First-principles data

GGA-PBEsol predicts that monoclinic Sn2Au4Sr3Ba [C2] has an average volume per atom of 27.4 Å³ per atom.
GGA-PBEsol predicts that Au substituting for Ir in Mg3Ir2Cu [C2/m] (1 in 8) has a substitutional energy of -0.61 eV.
r²SCAN predicts that a (11-20)-oriented trigonal Al2In2PAs3 surface [P3m1] (thickness t = 10.3 Å) has a VBM depth below vacuum of 5.35 eV.
GGA-PBEsol predicts that ruthenium at the titanium position (RuTi) in NiAs-type TiSe [P6_3/mmc] (site fraction 1/18) has a substitutional energy of 2.80 eV.
HISS predicts that a (11-20)-oriented rhombohedral ScRbS2 surface [R-3m] (thickness t = 11.4 Å) has a VBM depth below vacuum of 5.22 eV.
r²SCAN predicts that monoclinic Nb2Ta8Zr [C2/m] has an average volume per atom of 18.5 Å³ per atom.
SCAN+rVV10 predicts that a (110)-oriented tetragonal CrBaO4 surface [I4_1/amd] (thickness t = 11.1 Å) has an electron affinity (EA) of 4.32 eV.
r²SCAN gives Y4ScSb5 [I4/m] a near-Fermi-level density of states (DOS, window half-width ≈ 0.2 eV) of 0.121 states/eV per atom.